DFT results

Compound	Symmetry	System	Method	Remark	Surface energy σ [J/m^2]	measured
WC-type molybdenum phosphide(11-20) surface	-	6.4 Å thick film	DFT-PBE	doubtful: it includes the strain energy of another functional's geometry	2.40	-
GeSiO4	I41md	(110) surface, 8.6 Å film	SevenNet-0 (machine-learned potential)	-	0.82	-
wolframite-type manganese molybdate(001) surface	-	7.5 Å thick film	DFT-PBE	not the ground state	0.76	-
low quartz (silica)	-	(0001) facet, 7.3 Å thick film	DFT-PBEsol	-	2.37	SiO2 (quartz, P3121): mean surface energy 0.78 J/m² (powder)